DFT results

Crystal  Symmetry  Functional  Result
InCu$_2$Ho$_2$  P4/mbm  r²SCAN  mean Bader charge (Ho) 1.47 e; mean Bader charge (Cu) -1.10 e; mean Bader charge (In) -0.75 e
RaPtCl5  C2/c  r2SCAN+rVV10  mean Bader charge (Ra) 1.69 e; mean Bader charge (Pt) 0.86 e; mean Bader charge (Cl) -0.51 e
Rh$_5$ZrSi  P4/mmm  r²SCAN  mean Bader charge (Zr) 1.74 e; mean Bader charge (Rh) -0.54 e; mean Bader charge (Si) 0.97 e
Ir$_2$Zr$_2$Ca  I4/mmm  r²SCAN  mean Bader charge (Ca) 1.41 e; mean Bader charge (Zr) 1.46 e; mean Bader charge (Ir) -2.16 e
Nb$_2$K$_4$OS$_{10}$  Pca2$_1$  r2SCAN+rVV10  mean Bader charge (K) 0.85 e; mean Bader charge (Nb) 2.08 e; mean Bader charge (O) -1.08 e; mean Bader charge (S) -0.65 e
Sc$_6$BSe$_5$  C2/m  r²SCAN  mean Bader charge (Sc) 1.62 e; mean Bader charge (B) -2.43 e; mean Bader charge (Se) -1.45 e
SrPb2As2  R-3m  r2SCAN+rVV10  mean Bader charge (Sr) 1.41 e; mean Bader charge (Pb) 0.48 e; mean Bader charge (As) -1.19 e
Bi$_2$Pd$_9$Sc  P4/mmm  r²SCAN  mean Bader charge (Sc) 1.68 e; mean Bader charge (Pd) -0.34 e; mean Bader charge (Bi) 0.67 e
CrSbSe  P21/c  r²SCAN  mean Bader charge (Cr) 0.99 e; mean Bader charge (Sb) -0.15 e; mean Bader charge (Se) -0.84 e
C$_{26}$H$_{14}$F$_4$I$_2$N$_6$  P-1  r2SCAN+rVV10  mean Bader charge (C) 0.17 e; mean Bader charge (H) 0.09 e; mean Bader charge (N) -0.58 e; mean Bader charge (I) 0.29 e; mean Bader charge (F) -0.69 e
GdYbSe3  Cmcm  r2SCAN+rVV10  mean Bader charge (Gd) 1.86 e; mean Bader charge (Yb) 1.74 e; mean Bader charge (Se) -1.20 e
Ga$_3$Ni$_4$Zr  R-3m  r²SCAN  mean Bader charge (Zr) 1.64 e; mean Bader charge (Ni) -0.56 e; mean Bader charge (Ga) 0.20 e